When the γ-line for a rigid shift of 1/2[1-10] on the (111) plane of BAs in F-43m, cubic (shuffle-set slip, in-plane biaxial strain of +2% (positive = tensile)) is calculated with LDA on r²SCAN geometries (remark: not checked against measurements), the unstable stacking energy, atoms relaxed only perpendicular to the fault plane is 3018 mJ/m².
We ran r2SCAN meta-GGA on slip by 1/6[11-2] on (111) in InP in F-43m (in the glide set, with 2×10²⁰ free electrons per cm³) (remark: not checked against measurements) and found that its unstable stacking energy, atoms relaxed only perpendicular to the fault plane is 1104 mJ/m², its fraction of the full slip at which the generalized stacking fault energy peaks, relaxed only along the normal is 0.5, its peak restoring shear stress from the GSFE curve, normal-only relaxation is 14.95 GPa and its generalized stacking fault energy (GSFE) at the end of the slip path, relaxed only normal to the fault plane is 22.5 mJ/m².
We ran PBEsol on r²SCAN geometries on the γ-line for a rigid shift of 1/3[-12-10] on the (10-10) plane of GaN in P63mc, hexagonal (d = 1.84 Å between the atomic planes on either side of the cut) (remark: not checked against measurements) and found that its unstable stacking energy, atoms relaxed only perpendicular to the fault plane is 2369 mJ/m².
When slip by 1/2[1-10] on (111) in GaP in F-43m (in the shuffle set, under 2% tensile biaxial strain in the plane) is calculated with r2SCAN meta-GGA (remark: not checked against measurements), the unstable stacking fault energy γ_usf with in-plane relaxation also allowed is 1503 mJ/m² and the u_max/u_slip on the γ-line, relaxed both normal to the plane and sideways is 0.5.
We ran HSE06 on r²SCAN geometries on the γ-line for a rigid shift of 1/2[110] on the (001) plane of GaAs in F-43m, cubic (d = 1.42 Å between the atomic planes on either side of the cut) (remark: not checked against measurements) and found that its unstable stacking energy, atoms relaxed only perpendicular to the fault plane is 2308 mJ/m².
We ran LDA on r²SCAN geometries on glide by [001] on the (100) slip plane of CuZn in Pm-3m, cubic (remark: not checked against measurements) and found that its unstable stacking energy, atoms relaxed only perpendicular to the fault plane is 1212 mJ/m².
When glide by [0001] on the (10-10) slip plane of Ge in P63/mmc, hexagonal (d = 2.31 Å between the atomic planes on either side of the cut) is calculated with r2SCAN meta-GGA (remark: not checked against measurements), the unstable stacking energy, atoms relaxed only perpendicular to the fault plane is 1260 mJ/m², the fraction of the full slip at which the generalized stacking fault energy peaks, relaxed only along the normal is 0.23 and the peak restoring shear stress from the GSFE curve, normal-only relaxation is 12.78 GPa.
When the γ-line for a rigid shift of 1/6[-1-12] on the (111) plane of PbSe in Fm-3m, cubic is calculated with LDA on r²SCAN geometries (remark: not checked against measurements; the crystal is soft or unstable, so it depends on the cell's height), the unstable stacking energy, atoms relaxed only perpendicular to the fault plane is 365 mJ/m² and the generalized stacking fault energy (GSFE) at the end of the slip path, relaxed only normal to the fault plane is 315 mJ/m².
When the γ-line for a rigid shift of 1/2[110] on the (001) plane of AlAs in F-43m, cubic (d = 1.42 Å between the atomic planes on either side of the cut) is calculated with PBEsol on r²SCAN geometries (remark: not checked against measurements), the unstable stacking energy, atoms relaxed only perpendicular to the fault plane is 1975 mJ/m².
When the γ-line for a rigid shift of 1/6[11-2] on the (111) plane of BN in F-43m, cubic (glide-set plane, stretched 3% along the slip-plane normal, with the work term of that constant normal stress included in the energy) is calculated with LDA on r²SCAN geometries (remark: not checked against measurements), the unstable stacking energy, atoms relaxed only perpendicular to the fault plane is 3579 mJ/m² and the generalized stacking fault energy (GSFE) at the end of the slip path, relaxed only normal to the fault plane is 91.8 mJ/m².
We ran LDA on r²SCAN geometries on the γ-line for a rigid shift of 1/2[1-10] on the (111) plane of SiC in F-43m, cubic (shuffle plane, 3% tension along the slip-plane normal, work done against that constant stress included) (remark: not checked against measurements) and found that its unstable stacking fault energy γ_usf with in-plane relaxation also allowed is 3380 mJ/m².
We ran LDA on r²SCAN geometries on slip by 1/2[1-10] on (111) in AlSb in F-43m (in the shuffle set, with 10×10²⁰ free holes per cm³) (remark: not checked against measurements) and found that its unstable stacking energy, atoms relaxed only perpendicular to the fault plane is 780 mJ/m².